First-principles data

When the (110) surface of Ta3Mo in Fm-3m (9.2 Å film) is calculated with vdW-DF3-opt2, the work function Φ is 4.86 eV.

When the (11-20) surface of AuMn<sub>2</sub>N in R-3m (8.6-Å-thick slab) is calculated with r²SCAN, the work function Φ is 4.31 eV.

When the (11-20) surface of GaTi<sub>2</sub>C in R-3m (6.1-Å-thick slab) is calculated with r²SCAN+SOC, the work function Φ is 3.31 eV.

When the (101) surface of MoIr3Al2 in P4/mmm (13.8 Å film) is calculated with HSE06, the work function Φ is 4.08 eV.

When the (100) surface of GaPt<sub>2</sub>Sc<sub>2</sub> in Immm (6.3-Å-thick slab) is calculated with HISS+SOC, the work function Φ is 4.08 eV.

When the (10-11) surface of MoNi2 in P6/mmm (10.2 Å film) is calculated with r²SCAN, the work function Φ is 4.80 eV.

We ran LDA on the (110) surface of InRuZrSc in P4mm (11.4-Å-thick slab) and found that its work function Φ is 4.31 eV.

When the (001) surface of Hf2ZnC in Cmcm (6.7 Å film) is calculated with r²SCAN+SOC, the work function Φ is 4.02 eV.

We ran rVV10 on a freestanding sheet of GaSF in P3m1 (4-layer slab) (remark: doubtful) and found that its work function Φ is 3.39 eV.

When the (111) surface of Zn<sub>3</sub>Pd in Pm-3m (8.8-Å-thick slab) is calculated with LDA, the work function Φ is 4.92 eV.

We ran optPBE-vdW on the (110) surface of AlZnAgSc in F-43m (4.5-Å-thick slab) and found that its work function Φ is 4.28 eV.

When the (010) surface of La3Al4Ge2 in C2/m (6.5 Å film) is calculated with HISS+SOC, the work function Φ is 4.00 eV.